First-principles data

optPBE-vdW predicts that a neutral Sn-site vacancy (VSn) in strontium copper tin germanide (Sr2Cu4SnGe3) (space group P-4m2, tetragonal) (40-atom host supercell) has a density of states within about 0.4 eV of the Fermi level of 0.433 states/eV per atom.

SevenNet-l3i5 (machine-learned potential) predicts that Y4MnRe5Ni2Si8 (space group I-42m, tetragonal) has a transverse speed of sound in a polycrystal of 2.379 km/s and an elastic Debye temperature of 312.2 K.

ωB97X predicts that a neutral O-site vacancy (VO) in yttrium lutetium aluminum oxide (Y2LuAlO6) (space group R-3, rhombohedral) (30-atom host supercell) (remark: doubtful) has a computed widest gap near the Fermi level of 6.605 eV.

r²SCAN predicts that a neutral C-site vacancy (VC) in LiBC2O4F2 (space group Cmcm, orthorhombic) (relative to the pure elements, supercell of 40 atoms) has a formation energy of 2.71 eV.

HSE06 gives a neutral Se-site vacancy (VSe) in MgZn2SSe2 (space group I-4m2, tetragonal) (54-atom host supercell) a computed widest gap near the Fermi level of 2.006 eV and a computed gap between filled and empty levels of 2.006 eV.

r²SCAN gives a neutral Ge-site vacancy (VGe) (site 1 of 3) in yttrium platinum copper germanide (Y2Pt3CuGe4) (space group P-4m2, tetragonal) (30-atom host supercell) a mean outward shift of the defect site's first shell of neighbours of -0.056 Å and a largest shift of a host atom of 0.101 Å.

r²SCAN gives a Hf2ZrC2N(11-20) slab (space group P-3m1, trigonal) (d_slab = 4.9 Å) a mean distance to the nearest neighbour of 2.240 Å, a distance between the film's outermost nuclei of 3.236 Å and a shortest distance between two atoms of 2.213 Å.

r²SCAN gives a Cu dopant on a Ga site (CuGa) in calcium rhodium gallium germanide (CaRh3GaGe) (space group P-6m2, hexagonal) (1 out of 6) a lattice constant a of 5.632 Å, a lattice constant c of 3.717 Å, a mean distance from the doped site to its 6 nearest neighbours of 2.490 Å and a change in volume per atom of -0.396 %.

HSE06 predicts that a neutral Cu-site vacancy (VCu) (12-fold site) in copper aluminum phosphide (Cu5AlP) (space group P4/mmm, tetragonal) (relative to the pure elements, supercell of 28 atoms) (remark: doubtful: it includes the strain energy of another functional's geometry) has a formation energy of 0.83 eV.

HISS gives a neutral Ni-site vacancy (VNi) (3-fold site) in hafnium titanium nickel silicide (HfTi2Ni2Si3) (space group Pm, monoclinic) (32-atom host supercell) a density of states within about 0.4 eV of the Fermi level of 0.495 states/eV per atom.

MVS gives an intermetallic HfGaAl(001) slab (space group P4/nmm, tetragonal) (d_slab = 14.0 Å) a density of states within about 0.2 eV of the Fermi level of 0.438 states/eV per atom.

r²SCAN predicts that SrScIn (space group P4/nmm) has a density of states within about 0.2 eV of the Fermi level of 0.383 states/eV per atom.

PET-OMat-S (machine-learned potential) gives the (001) surface of LiUN2 (space group I41/amd) (8.3 Å film) a surface energy of 0.75 J/m².

LC-ωPBE gives a neutral Hg-on-Te antisite defect (HgTe) (site 2 of 4) in cadmium mercury telluride (Cd2Hg5Te7) (space group I-4m2, tetragonal) (28-atom host supercell) (remark: doubtful: the run may have ended in a false, metastable or unconverged electronic or spin state) a computed widest gap near the Fermi level of 1.214 eV and a computed gap between filled and empty levels of 0.000 eV.

r2SCAN+SOC gives the (100) surface of Sc3AsTe (space group P21/m) (12.8 Å film) a surface energy of 0.97 J/m².

PBEsol predicts that Au2SiSb5Se6 (space group Cm) (far pair) has a density of states within about 0.4 eV of the Fermi level of 0.344 states/eV per atom.

HSE06 gives holmium gold silicide (HoAu2Si2) (space group I4/mmm, tetragonal) a computed band gap of 0.00 eV.

rev-vdW-DF2 gives tantalum chromium nitride (TaCrN) (space group P31m, trigonal) a density of states within about 0.4 eV of the Fermi level of 0.709 states/eV per atom.

HSE12s predicts that N substituting for O (site 2 of 4) in InCuGa2O4 (space group P-1) (1 in 16) has a density of states within about 0.4 eV of the Fermi level of 0.085 states/eV per atom.

PET-OMat-S (machine-learned potential) gives an intermetallic Y3Ni(110) slab (space group Pnma, orthorhombic) (d_slab = 8.3 Å) a surface energy of 0.88 J/m².

r2SCAN+D3(BJ) predicts that Mg4TeSeCl4 (space group C2/m, monoclinic) has a density of 3.272 g/cm³, a mean distance to the nearest neighbour of 2.580 Å, a lattice constant a of 19.04 Å, a lattice constant b of 3.822 Å, a lattice constant c of 6.627 Å and a β of the conventional cell of 110.3 °.

r²SCAN gives a Rh2O3(II)-type gallium(III) oxide(010) slab (d_slab = 7.5 Å) a surface energy of 1.73 J/m².

optB88-vdW predicts that a two-dimensional (2D) nanosheet of h-ditungsten trinitride (number of layers: 2) has a density of states within about 0.2 eV of the Fermi level of 0.399 states/eV per atom.

HSE06 gives a N dopant on an O site (NO) in lanthana (La2O3) (space group R-3c, rhombohedral) (1 out of 18) (remark: doubtful) a largest spin moment on one atom of 0.784 μB.

r²SCAN gives Se substituting for Te (site 1 of 2) in Pb5S2Te3 (space group C2/m) (1 in 9) a substitution energy of -0.32 eV.

PBEsol gives a (110) slab of cesium iridium hydride (Cs3IrH6) (space group Fm-3m, cubic) (d_slab = 6.3 Å) a computed band gap of 1.64 eV.

SCAN+rVV10 gives Mg4Sc4Sn4PN11 (space group P1, triclinic) (well-separated dopants) a computed widest gap near the Fermi level of 2.023 eV and a computed gap between filled and empty levels of 2.023 eV.

r2SCAN+rVV10 predicts that a neutral native F interstitial (F_i) in CsHPtF6 (space group C2, monoclinic) (36-atom host supercell) has a net spin moment of the cell of 1 μB and a largest spin moment on one atom of 0.253 μB.

r²SCAN gives a neutral Rh-site vacancy (VRh) in intermetallic Sc4RhPdGa2 (space group R-3m, rhombohedral) (32-atom host supercell) a density of states within about 0.4 eV of the Fermi level of 0.571 states/eV per atom.

SCAN+rVV10 gives cubic rhenium trioxide a density of states within about 0.4 eV of the Fermi level of 0.230 states/eV per atom.

r²SCAN gives a Ga dopant on a Zn site (GaZn) in intermetallic Zr5ZnSn3 (space group P63/mcm, hexagonal) (1 out of 4) a lattice constant a of 8.677 Å, a lattice constant c of 5.894 Å, a mean distance from the doped site to its 8 nearest neighbours of 2.785 Å and a change in volume per atom of 0.123 %.

Experimentally, undoped BaTiO3 (tetragonal, P4mm) has a band gap of 3.3 eV. PBEsol predicts that a Mo dopant on a Ti site (MoTi) in rhombohedral BTO (1 out of 7) has a computed widest gap near the Fermi level of 1.786 eV and a computed gap between filled and empty levels of 0.000 eV.